{"compound": "CdGeTeO6", "space_group": "P312", "system": "N_O center, 1 in 18", "method": "PBEsol+D3(BJ)", "remark": "doubtful: it includes the strain energy of another functional's geometry", "energy of substitution [eV]": 4.5}